1. AuAg5Zn6 (space group C2/m), (100) surface, 6.8 Å film: SG4 (remark: doubtful: it includes the strain energy of another functional's geometry) γ_surf 1.07 J m⁻²
2. Zr3Ga3Al (space group C2/m), (001) surface, 12.6 Å film: PET-MAD-S 1.6 (machine-learned potential) γ_surf 1.97 J m⁻²